Q: What does r²SCAN give for the Mo-V-Cr-Co compound Mo4V5CrCo2 (C2/m)?
A: The mean atomic volume is 13.3 Å3/atom.

Q: What does AM05 give for titanium tin nitride (Ti2SnN) (P63/mmc) ((0001)-plane biaxial strain: +2%)?
A: The density of states within about 0.2 eV of the Fermi energy is 0.701 states/eV per atom.